Calculations on the reaction [C4H9O3P]H* + HfCl4 → [C4H9O3P]HfCl3* + HCl at a full inhibitor layer of butylphosphonic acid (bound by BuPO3H2 + OH* → PC4H10O3* + H2O; 3.4 per nm²), less one molecule per cell, on a-SiO2 slab with 4.1 surface OH per nm² (1.45 nm² cell) with optB88-vdW//r2SCAN+rVV10 (remark: not checked against measurements; from a constrained structure, not a true saddle; one patch of a glass that a learned potential made; the constraint may raise the top; the products lie above the transition state; the slab has a lower form) yield a saddle-point energy relative to the isolated reactants of -1.96 eV. With r2SCAN+rVV10, we obtain for the reaction [C4H9S]* + SiH3(NiPr2) → NiPr2* + [C4H9S]SiH3 (SiH3(NiPr2) = (diisopropylamino)silane) at a full inhibitor layer of butanethiol (bound by BuSH → C4H9S* + ½ H2; 6.1 per nm²) on clean (111) surface of copper (1.48 nm² cell) (remark: not checked against measurements; a surface atom is drawn up, over an unknown barrier; an inhibitor lifts off the surface, over an unknown barrier; from a constrained structure, not a true saddle) a saddle-point energy relative to the isolated reactants of 3.52 eV and an energy barrier with respect to the adsorbed state of 3.88 eV. Calculations on the reaction Mo(PhEt)2 → Mo(PhEt)* + PhEt* (Mo(PhEt)2 = bis(ethylbenzene)molybdenum) at a full inhibitor layer of aniline (bound by aniline → C6H6N* + ½ H2; 4.5 per nm²), less one molecule per cell, on bare TiN(100) (1.78 nm² cell) with rev-vdW-DF2//r2SCAN+rVV10 (remark: not checked against measurements; a structure isn't fully relaxed; from a constrained structure, not a true saddle) yield a saddle-point energy relative to the isolated reactants of 4.65 eV and a transition-state destabilization by the inhibitor (positive if raised), inhibited minus uninhibited surface at their respective best sites of 4.44 eV. Calculations on the reaction [C2H5O]* + Hf(NMe2)4 → NMe2* + [C2H5O]Hf(NMe2)3 (Hf(NMe2)4 = tetrakis(dimethylamido)hafnium) at a full inhibitor layer of ethanol (bound by EtOH + OH* → C2H5O* + H2O; 5.4 per nm²), less one molecule per cell, on a-Al2O3 slab with 7.2 surface OH per nm² (1.11 nm² cell) with rev-vdW-DF2//r2SCAN+rVV10 (remark: not checked against measurements; from a constrained structure, not a true saddle; one patch of a glass that a learned potential made; the slab has a lower form) yield a saddle-point energy relative to the isolated reactants of 0.47 eV and an energy barrier with respect to the adsorbed state of 1.24 eV. With r2SCAN+rVV10, we obtain for the reaction O-H* + MoCl5 → O-MoCl4* + HCl at a full inhibitor layer of bis(dimethylamino)dimethylsilane (bound by SiMe2(NMe2)2 + H* → SiC4H12N* + C2H7N; 1.4 per nm²) on Cu2O(100) surface bearing 5.6 bridging OH groups per nm², representing the native oxide of copper (1.43 nm² cell) (remark: not checked against measurements; an unconfirmed saddle) a saddle-point energy relative to the isolated reactants of -1.69 eV, an energy barrier with respect to the adsorbed state of 0.82 eV and a transition-state destabilization by the inhibitor (positive if raised), inhibited minus uninhibited surface at their respective best sites of 0.55 eV. With r2SCAN+rVV10, we obtain for the reaction [C6H13S]* + Hf(NMe2)4 → NMe2* + [C6H13S]Hf(NMe2)3 (Hf(NMe2)4 = tetrakis(dimethylamido)hafnium) at a full inhibitor layer of hexanethiol (bound by HexSH → C6H13S* + ½ H2; 6.1 per nm²), less one molecule per cell, on clean (110) surface of tungsten (1.48 nm² cell) (remark: not checked against measurements; from a constrained structure, not a true saddle; the reference layer relaxed to a lower form) a saddle-point energy relative to the isolated reactants of 5.64 eV and an energy barrier with respect to the adsorbed state of 6.39 eV. Calculations on the reaction N-H* + MoO2Cl2 → N-MoO2Cl* + HCl at a full inhibitor layer of CF3C2H4SH (bound by CF3C2H4SH + NH2* → C3H4SF3* + NH3; 3.4 per nm²), less one molecule per cell, on amorphous Si3N4 with 4.3 NH2 and 4.3 NH per nm² (1.16 nm² cell) with HSE06-D3(BJ)//r2SCAN+rVV10 (remark: not checked against measurements; a lower path may exist; its edge-sharing tetrahedra may be unusually reactive; one patch of a glass that a learned potential made; the reference layer relaxed to a lower form; the slab has a lower form) yield a saddle-point energy relative to the isolated reactants of 0.00 eV and an energy barrier with respect to the adsorbed state of 0.91 eV. Calculations on the reaction Si-Si + HCl → Si-Cl + H-Si of one molecule with one Si-Si bond in a-SiC:H (42 at.% H, Si40C44H60) (at one 2.4 Å bond picked as typical, with the attacked Si bonded to 1 H, 1 C and 2 Si, and the leaving Si to 3 C and 1 Si at angles of 89°, 111° and 119° to the bond) with r2SCAN+rVV10 (remark: barely checked against measurements; the glass is a bond-switching model; other bonds change too; probably about 0.2 eV too low, to judge by coupled cluster on molecules; the highest of 2 saddles) yield a reaction barrier measured from the free molecule and the empty glass of 1.32 eV and an E_act with respect to the molecule's most favorable state next to the bond of 1.53 eV. With ωB97M-V//r2SCAN+rVV10, we obtain for the reaction O-[C3H9Si]* + HfI4 → O-HfI3* + [C3H9Si]I at a full inhibitor layer of (dimethylamino)trimethylsilane (bound by SiMe3(NMe2) + H* → SiC3H9* + C2H7N; 2.5 per nm²), less one molecule per cell, on a-HfO2 slab with 6.7 surface OH per nm² (1.19 nm² cell) (remark: not checked against measurements; one patch of a glass that a learned potential made) a saddle-point energy relative to the isolated reactants of -0.29 eV, an energy barrier with respect to the adsorbed state of 1.56 eV, a reaction energy to the adsorbed products, relative to the separated reactants of -1.40 eV and an energy of the separated products relative to the separated reactants of -0.80 eV. With r2SCAN+rVV10, we obtain for the reaction [C5H14NSi]* + Ta(NMe2)5 → NMe2* + [C5H14NSi]Ta(NMe2)4* (Ta(NMe2)5 = pentakis(dimethylamido)tantalum) at a full inhibitor layer of (dimethylamino)trimethylsilane (bound by SiMe3(NMe2) → SiC5H14N* + ½ H2; 1.9 per nm²) on bare Ru(0001) (1.57 nm² cell) (remark: not checked against measurements; from a constrained structure, not a true saddle) a saddle-point energy relative to the isolated reactants of 2.52 eV and an energy barrier with respect to the adsorbed state of 3.16 eV. Calculations on the reaction Mo(NtBu)2(NMe2)2 → Mo(NtBu)(NMe2)2* + NtBu* (Mo(NtBu)2(NMe2)2 = bis(tert-butylimido)bis(dimethylamido)molybdenum) at a full inhibitor layer of butylphosphonic acid (bound by BuPO3H2 → PC4H10O3* + ½ H2; 5.9 per nm²), less one molecule per cell, on clean (110) surface of molybdenum (1.54 nm² cell) with optB88-vdW//r2SCAN+rVV10 (remark: not checked against measurements; a structure isn't fully relaxed; a surface atom is drawn up, over an unknown barrier; from a constrained structure, not a true saddle; its electronic state is in doubt; the reference layer relaxed to a lower form) yield a saddle-point energy relative to the isolated reactants of 6.40 eV, an energy barrier with respect to the adsorbed state of 7.31 eV and a transition-state destabilization by the inhibitor (positive if raised), inhibited minus uninhibited surface at their respective best sites of 10.62 eV. Calculations on the reaction Si-CH3 + HF → Si-F + CH4 of one molecule with one Si-CH3 bond in porous organosilicate glass (SiCOH) with a CH3:Si ratio of 2:3 (Si27C18O45H54 model) (at one 1.84 Å bond picked as typical, with the attacked Si bonded to 3 O and 1 C, and the leaving C to 3 H and 1 Si at angles of 111°, 111° and 111° to the bond) with rev-vdW-DF2 on r2SCAN+rVV10 geometries (remark: barely checked against measurements; the glass is a bond-switching model; probably about 0.2 eV too low, to judge by coupled cluster on molecules) yield a reaction barrier measured from the free molecule and the empty glass of 1.49 eV and an E_act with respect to the molecule's most favorable state next to the bond of 1.67 eV. With rev-vdW-DF2//r2SCAN+rVV10, we obtain for the reaction Hf(NMe2)4 → C8H23HfN4* + H* (by C-H scission; Hf(NMe2)4 = tetrakis(dimethylamido)hafnium) at a full inhibitor layer of 3-hexyne (bound by hexyne → C6H9* + H*; 2.6 per nm²) on clean (001) surface of C54-TiSi2 (1.57 nm² cell) (remark: not checked against measurements; the slab has a lower form) a saddle-point energy relative to the isolated reactants of 1.08 eV, an energy barrier with respect to the adsorbed state of 1.62 eV and a transition-state destabilization by the inhibitor (positive if raised), inhibited minus uninhibited surface at their respective best sites of 3.33 eV. With rev-vdW-DF2 on r2SCAN+rVV10 geometries, we obtain for the reaction Al-O + H2O → Al-OH + H-O of one molecule with one Al-O bond in amorphous MgAl2O4 network (at one 1.84 Å bond picked for a low transition state, with the attacked Al bonded to 5 O, and the leaving O to 2 Al and 1 Mg at angles of 94° and 141° to the bond) (remark: barely checked against measurements; a learned potential made the glass; other bonds change too; probably about 0.2 eV too low, to judge by coupled cluster on molecules; the search is unsure in glasses with a metal; leaves out any barrier to the bond's final parting) a reaction barrier measured from the free molecule and the empty glass of 0.00 eV. Calculations on the reaction O-H* + HfCl4 → O-HfCl3* + HCl at a full inhibitor layer of acetylacetone (enol) (bound by Hacac + OH* → C5H7O2* + H2O; 2.0 per nm²) on amorphous TiO2 with 4.1 OH per nm² (1.46 nm² cell) with rev-vdW-DF2//r2SCAN+rVV10 (remark: not checked against measurements; one patch of a glass that a learned potential made) yield a saddle-point energy relative to the isolated reactants of -0.88 eV, an energy barrier with respect to the adsorbed state of 0.73 eV, a transition-state destabilization by the inhibitor (positive if raised), inhibited minus uninhibited surface at their respective best sites of 0.30 eV, a reaction energy to the adsorbed products, relative to the separated reactants of -1.21 eV and an energy of the separated products relative to the separated reactants of -0.81 eV. With PBE0-D3(BJ) on r2SCAN+rVV10 geometries, we obtain for the reaction B-N + H2 → B-H + H-N of one molecule with one B-N bond in amorphous SiBCN containing 8 atomic percent hydrogen (modeled as Si28B24N54C8H10) (at one 1.46 Å bond picked for a low transition state, with the attacked B bonded to 1 N and 2 C, and the leaving N to 1 B and 2 Si at angles of 98° and 130° to the bond) (remark: barely checked against measurements; the glass is a bond-switching model; this glass's gap and easiest reactions may be those of defects; probably about 0.2 eV too low, to judge by coupled cluster on molecules; the attacked bond doesn't fully break) a reaction barrier measured from the free molecule and the empty glass of 0.85 eV and an E_act with respect to the molecule's most favorable state next to the bond of 1.03 eV.